With r²SCAN, we obtain for Ca2IrPt3Ga4 (P-4m2) a real part of the dielectric function at 633 nm of -5.3 and an ε_2 at 633 nm of 20.

Calculations on Hf2Ni2Pd2InAl (P-4m2, tetragonal) with r²SCAN yield a real part of the dielectric function at 633 nm of 1.9 and an ε_2 at 633 nm of 11.

With r²SCAN, we obtain for Sc2Zr2SbAs (I4mm, tetragonal) a real part of the dielectric function at 633 nm of 0.99 and an ε_2 at 633 nm of 16.

Calculations on Ca3Pd2Ga9 (Immm, orthorhombic) with r²SCAN yield a real part of the dielectric function at 633 nm of -6.2 and an ε_2 at 633 nm of 30.

With r²SCAN, we obtain for Sr2Pt5Zn5 (Pmmm, orthorhombic) a real part of the dielectric function at 633 nm of -9.2 and an ε_2 at 633 nm of 14.

With r²SCAN, we obtain for TiNi2Rh (P4/mmm, tetragonal) a real part of the dielectric function at 633 nm of 14 and an ε_2 at 633 nm of 57.

Calculations on Sc5PtAu2 (Pbam, orthorhombic) with r²SCAN yield a real part of the dielectric function at 633 nm of -1.3 and an ε_2 at 633 nm of 16.

Calculations on VRuRh (P3m1, trigonal) with r²SCAN yield a real part of the dielectric function at 633 nm of 11 and an ε_2 at 633 nm of 52.